According to r²SCAN, the (100) surface of MnFe6 (space group C2/m) (13.1 Å film) (remark: doubtful: it includes the strain energy of another functional's geometry) has a surface energy per unit area of 2.58 J m-2.

At the LDA level, CsCl-type VFe(110) surface (slab thickness = 6.0 Å) (remark: doubtful: it includes the strain energy of another functional's geometry) shows a surface energy per unit area of 2.79 J m-2.

At the PBE level, the (001) surface of CoPd (space group Fd-3m) (7.5 Å film) shows a surface energy per unit area of 1.66 J m-2.

At the SevenNet-l3i5 (machine-learned potential) level, perovskite SrSnO3(001) surface (space group Pnma) (slab thickness = 5.8 Å) shows a surface energy per unit area of 0.97 J m-2.

At the PBEsol level, TaVC2(110) surface (space group P4/mmm) (slab thickness = 10.8 Å) shows a surface energy per unit area of 1.64 J m-2.

According to PBEsol, TaNbC2(110) surface (space group P4/mmm) (slab thickness = 6.7 Å) has a surface energy per unit area of 1.76 J m-2.

According to MACE-MPA-0 (machine-learned potential), Li2AuNiO4(100) surface (space group I-4m2) (slab thickness = 10.8 Å) has a surface energy per unit area of 0.40 J m-2.

At the PBEsol level, Th2Ag(101) surface (space group I4/mcm) (slab thickness = 11.3 Å) shows a surface energy per unit area of 1.38 J m-2.

According to PBE, GeSi2C2Sn(11-20) surface (space group P3m1) (slab thickness = 7.1 Å) has a surface energy per unit area of 0.84 J m-2.

At the r²SCAN level, MoTiC2(11-20) surface (space group P-6m2) (slab thickness = 3.6 Å) shows a surface energy per unit area of 2.20 J m-2.

According to r2SCAN+D3(BJ), the (101) surface of AgO (space group P42/mmc) (11.1 Å film) (remark: doubtful: it includes the strain energy of another functional's geometry) has a surface energy per unit area of 0.76 J m-2.

At the MACE-MPA-0 (machine-learned potential) level, the (111) surface of L12 TiNi3 (space group Pm-3m) (8.2 Å film) shows a surface energy per unit area of 1.94 J m-2.

At the PBE level, the (10-10) surface of NiAs-type VP (space group P63/mmc) (10.7 Å film) (remark: doubtful: it includes the strain energy of another functional's geometry) shows a surface energy per unit area of 1.61 J m-2.

According to PW91, tetragonal γ-LiAlO2(001) surface (slab thickness = 4.7 Å) (remark: doubtful: it includes the strain energy of another functional's geometry) has a surface energy per unit area of 1.61 J m-2.

At the PBE level, TiNbO4(010) surface (space group Cmmm) (slab thickness = 13.6 Å) shows a surface energy per unit area of 0.41 J m-2.

At the PET-OMAD-S (machine-learned potential) level, ZrTiSi2(010) surface (space group Pmc21) (slab thickness = 5.1 Å) shows a surface energy per unit area of 2.30 J m-2.